{"compound": "FK2O3P", "space_group": "Pnma", "system": "+2.4% uniaxial strain parallel to [100]", "method": "HSE06@PBE", "calculated smallest direct gap [eV]": 6.392}